{"compound": "Sb_Ni in the outermost plane of δ-Ni2Si(100) (Ni termination)", "system": "axes b < a < c", "method": "rev-vdW-DF2", "remark": "this method missed its lab check on pure metals; the clean slab may be magnetic", "substitution energy (Sb taken from gaseous SbH3 minus 3/2 H2, Ni returned to ferromagnetic solid Ni) [eV]": -1.88}
{"compound": "dissociative electron capture by gaseous Si(SiH3)Cl2 to form the SiCl2⁻ anion and neutral SiH3", "method": "r²SCAN-D4//ωB97X-D3(BJ)", "remark": "not checked against measurements", "thermochemical threshold energy at 0 K [eV]": 0.34}
{"compound": "N substituting for O in a stack of amorphous SiO2 sandwiched between Mo(110) electrodes, with 1.8 nm⁻² of excess O", "system": "1.5 Å from the electrode's outer plane at interface 1, at a site bonded to 2 Mo + 1 Si, 8.9×10¹³ per cm²", "method": "DFT (r2SCAN)", "remark": "one site in one model", "number of Bader electrons that the electrode gains from the defect": -0.36, "length of the N atom's shortest bond, to Si [Å]": 1.74, "Bader charge of the N atom [e]": -1.83}
{"compound": "low-density a-InGaZnO4 (ρ = 5.53 g/cm³)", "system": "O atom (bonded to 1 In, 1 Ga and 2 Zn; 2.92 Å from the defect) at interstitial H (charge +1; as a hydroxyl; nearest metals Zn at 2.5 Å, In at 2.6 Å, In at 2.6 Å, In at 2.7 Å and Ga at 2.9 Å)", "method": "DFT (r2SCAN)", "remark": "such values missed their lab check; a learned potential made the glass; the sign means little, as η is near 1", "quadrupole coupling C_Q of ¹⁷O [MHz]": -2.90, "field-gradient asymmetry η": 0.96}
{"compound": "gaseous SnH2Cl2", "system": "name: dichlorodihydridotin", "method": "ωB97M-V//ωB97X-D3(BJ)", "change in the cation's energy on relaxing from the neutral's geometry [eV]": -0.71}
{"compound": "isolated slab with 12 metal-atom layers built from bulk ferroelectric Pca21 HfO2 in the (100) orientation", "system": "polar axis c, bare", "method": "r²SCAN+rVV10", "remark": "not checked against measurements", "mean bond length in cation layer 1 (counted from the surface, mean of both faces) [Å]": 2.047, "mean bond length in cation layer 2 (counted from the surface, mean of both faces) [Å]": 2.111, "mean bond length in cation layer 3 (counted from the surface, mean of both faces) [Å]": 2.125, "mean bond length in cation layer 4 (counted from the surface, mean of both faces) [Å]": 2.129, "mean bond length in cation layer 5 (counted from the surface, mean of both faces) [Å]": 2.130, "mean bond length in cation layer 6 (counted from the surface, mean of both faces) [Å]": 2.130}
{"compound": "gaseous CN⁻", "system": "singlet, anion of: cyano radical", "method": "ωB97X-D3(BJ)", "zero-point energy [eV]": 0.135, "harmonic wavenumber [cm-1]": 2170}
{"compound": "clean (001) surface of silicon with 2×1 periodicity", "system": "reaction H2O(g) → OH* + H* (dissociative adsorption) at neighbouring atoms of two dimers in one row (bare Ge and bare Ge), 2.36 nm² cell", "method": "transition-state theory on r²SCAN+rVV10", "remark": "this method missed its lab check on barriers; a state with two lone dangling bonds may have a lower, spin-polarized form", "log10 of the rate of crossing the barrier in s⁻¹ (from the gas at 1 Torr, per free site, 400 °C)": 1.6, "log10 of the rate of crossing the barrier in s⁻¹ (from the gas at 1 Torr, per free site, 600 °C)": 1.7, "log10 of the rate of crossing the barrier in s⁻¹ (from the gas at 1 Torr, per free site, 800 °C)": 1.9, "log10 of the rate of crossing the barrier in s⁻¹ (from the gas at 1 Torr, per free site, 1000 °C)": 2.0}
{"compound": "K–Ca pair (neutral atoms, isolated)", "system": "lowest electronic state found, relative to the separate atoms", "method": "scalar-relativistic LDA", "remark": "not checked against measurements", "interaction energy (1.8 Å apart) [eV]": 6.565, "interaction energy (2 Å apart) [eV]": 3.760, "interaction energy (2.2 Å apart) [eV]": 2.323, "interaction energy (2.4 Å apart) [eV]": 1.534, "interaction energy (2.6 Å apart) [eV]": 1.032, "interaction energy (2.8 Å apart) [eV]": 0.691}
{"compound": "CH3N* dissociation into CH2N* and H* on the Si-terminated C49-TiSi2(021) surface (a < c < b)", "method": "harmonic transition-state theory on RPBE//rev-vdW-DF2", "log10 of the forward rate constant in s⁻¹ (200 °C)": 2.8, "log10 of the forward rate constant in s⁻¹ (300 °C)": 4.5, "log10 of the forward rate constant in s⁻¹ (400 °C)": 5.7, "log10 of the backward rate constant in s⁻¹ (300 °C, per site at unit coverages)": 7.3}
{"compound": "aqueous-phase [WO2(C3H2O4)(OH)(H2O)]−", "system": "distorted octahedral, singlet, ligand bound by 2 carboxyl O; ligand, in any protonation state: malonate", "method": "B3LYP-D4/C-PCM with no outer waters", "shortest bond length from W to the ligand's carboxyl O [Å]": 2.035, "longest bond length from W to the ligand's carboxyl O [Å]": 2.142, "shortest bond length from W to oxo [Å]": 1.734, "longest bond length from W to oxo [Å]": 1.742, "bond length from W to hydroxide [Å]": 1.925, "bond length from W to water [Å]": 2.388}
{"compound": "β-Si3N4(0001) with 6.0 NH2/nm² and 6.0 NH/nm²", "system": "band of the N-C stretch of CH3 bonded to N (the 3rd highest in wavenumber of 3 such; 2 modes per cell) at the reacting site after the step N-H* + Hf(NEtMe)4 → N-Hf(NEtMe)3* + HNEtMe, 1.5 nm² cell", "method": "DFT (PBEsol)", "remark": "such values missed their lab check in r2SCAN+rVV10; the product may have lower forms", "harmonic wavenumber (intensity-weighted mean) [cm-1]": 990}
{"compound": "unimolecular decomposition of CF3CH2CHF2(g) to CHF2CH2CF2(g) and F(g)", "system": "parent molecule: 1,1,1,3,3-pentafluoropropane", "method": "r²SCAN-D4//ωB97X-D3(BJ)", "remark": "not checked against measurements", "bond dissociation energy at 0 K [eV]": 5.23}
{"compound": "α-quartz SiO2", "space_group": "P3221", "system": "P on Si's site next to a vacancy of O, charge -1", "method": "DFT (r2SCAN)", "Bader charge of O (one atom 1.6 Å from the defect's centre) [e]": -1.55, "Bader charge of O (one atom 1.7 Å from the defect's centre) [e]": -1.55, "Bader charge of Si (one atom 1.8 Å from the defect's centre) [e]": 2.95, "Bader charge of O (one atom 2.2 Å from the defect's centre) [e]": -1.59, "Bader charge of O (one atom 2.9 Å from the defect's centre) [e]": -1.60, "Bader charge of O (one atom 3.0 Å from the defect's centre) [e]": -1.61}
{"compound": "F/TiN(111) (1 ML, adsorbed at the next-layer N sites)", "system": "reaction Mo(CO)6 → Mo(CO)5* + CO, 0.93 nm² cell, gas at 10 Pa", "method": "transition-state theory on optB88-vdW//r²SCAN+rVV10", "remark": "not checked against measurements", "Arrhenius activation energy of desorption of the gaseous product (250 °C) [eV]": 0.14, "log10 of the rate constant of desorption of the gaseous product in s⁻¹ (250 °C)": 12.5}
{"compound": "clean Ir(111)", "system": "C atom (in CH3; bonded to 3 H, and to Ir of the surface) of reacted ZnMe2 (split into CH3Zn (on Ir) and CH3 (on Ir)), coverage 0.98 per nm²", "method": "r²SCAN ΔSCF on r²SCAN+rVV10 geometries", "remark": "its lab check passed, but had no case like this; other products may be lower", "core-level C 1s binding energy (from the Fermi level, calibrated to one measured line) [eV]": 282.57}
{"compound": "the reaction AlH3F* → AlH3* + F* on Al-terminated Al3Ti(110)", "method": "rev-vdW-DF2", "remark": "this method missed its lab check", "activation barrier from the adsorbed reactant [eV]": 0.42}
{"compound": "amorphous oxide with a metal composition of In:Ga:Zn = 3:1:2", "system": "In atom (with a share of the trapped electrons; neighbours O at 2.05, 2.10 and 2.15 Å; nearest metal In at 2.81 Å; 3.07 Å from the defect) at interstitial H (charge -1; as a hydroxyl; nearest metals In at 2.6 Å, In at 2.6 Å, Ga at 2.7 Å, Zn at 2.8 Å and In at 3.1 Å)", "method": "LAK ΔSCF on r²SCAN geometries", "remark": "not checked against measurements; a learned potential made the glass; it may ionize in a larger cell; metals trap two of the electrons, and in HSE06 such forms are almost never as stable as charge +1; without the cell's charged background, about 0.2 eV higher per unit of positive charge", "core-level In 3d binding-energy shift (relative to its element's mean in the defect-free film) [eV]": -0.61}
{"compound": "the first intermediate in the aqueous cleavage of the Si-Ge bond of Si(GeH3)2F-GeH3 (a cluster model of SiGe) by HF2⁻", "system": "3 further explicit waters, etchant at 1 mol/L, associative path; at this point: adduct", "method": "ωB97M-V/SMD//B3LYP-D4", "Si-Ge Wiberg bond order (bond to the leaving group)": 0.95, "intrinsic atomic orbital charge on the central Si [e]": 0.74, "intrinsic atomic orbital charge on the leaving Ge [e]": 0.20}
{"compound": "bare α-Al2O3(0001)", "system": "C atom (bonded to 3 H and Si; one of 3 alike) of intact adsorbed SiHMe3, coverage 0.73 per nm²", "method": "r²SCAN ΔSCF on r²SCAN+rVV10 geometries", "remark": "its lab check passed, but had no case like this; at best metastable, as a reacted form is lower", "core-level C 1s binding energy (from the vacuum level of the adsorbate-free surface, calibrated to one measured line) [eV]": 289.61}
{"compound": "clean Ru(0001)", "system": "surface Ru atom (bonded to 9 Ru, and to N and C of the adsorbate; 0.1 Å above the adsorbate-free surface's top heavy atom) beside intact adsorbed imidazole, coverage 0.99 per nm²", "method": "r²SCAN ΔSCF on r²SCAN+rVV10 geometries", "remark": "its lab check passed, but had no case like this", "core-level Ru 3d5/2 binding energy (from the Fermi level, calibrated to one measured line) [eV]": 279.79, "core-level Ru 3d5/2 binding-energy shift (relative to the substrate's own line) [eV]": -0.20, "initial-state part of the Ru 3d5/2 shift (relative to the substrate's own line) [eV]": -0.20, "final-state (screening) part of the Ru 3d5/2 shift (relative to the substrate's own line) [eV]": 0.00}
{"compound": "AlCl3/Cu(111)", "method": "optB88-vdW//rev-vdW-DF2", "remark": "the same calculation in rev-vdW-DF2 missed its lab check on binding energies", "harmonic free energy of adsorption at 10 Pa (200 °C) [eV]": -0.15, "harmonic free energy of adsorption at 10 Pa (300 °C) [eV]": 0.08, "harmonic free energy of adsorption at 10 Pa (400 °C) [eV]": 0.31}
{"compound": "Si0.5Ge0.5(100)-(2×1), with one Cl on each dimer atom versus amorphous SiO2 with 4.1 OH per nm²", "system": "initial uptake of BCl3 with no inhibitor, precursor at 10 Pa", "method": "transition-state theory on optB88-vdW//r²SCAN+rVV10 (no better than guessing on published processes)", "remark": "r2SCAN+rVV10 missed its lab check on sticking probabilities; first steps on ideal surfaces, not a film's selectivity; one patch of a glass that a learned potential made; the limits are for a further step that takes 1 s or no time; the slab has a lower form; this approach missed its lab check on selectivity", "lower limit of log10 of the uptake rate on Cl-terminated SiGe over that on SiO2 (400 °C)": -22.4, "lower limit of log10 of the uptake rate on Cl-terminated SiGe over that on SiO2 (500 °C)": -21.2, "lower limit of log10 of the uptake rate on Cl-terminated SiGe over that on SiO2 (600 °C)": -20.3, "upper limit of log10 of the uptake rate on Cl-terminated SiGe over that on SiO2 (400 °C)": -13.8, "upper limit of log10 of the uptake rate on Cl-terminated SiGe over that on SiO2 (500 °C)": -12.0, "upper limit of log10 of the uptake rate on Cl-terminated SiGe over that on SiO2 (600 °C)": -10.5}
{"compound": "wurtzite ZnO", "system": "vacancy on the Zn sublattice (VZn), charge -1, spin 1/2, about Cs symmetry, nucleus: O with 4 Zn at 1.96 to 1.99 Å, 3.01 Å from the atom with the most spin, mean of 2 alike", "method": "hybrid DFT (HSE06)", "principal ¹⁷O hyperfine value (smallest in size) [MHz]": 1.65, "principal ¹⁷O hyperfine value (middle in size) [MHz]": 1.72, "principal ¹⁷O hyperfine value (largest in size) [MHz]": -15.1, "core-polarization part of the isotropic ¹⁷O hyperfine coupling [MHz]": 4.66}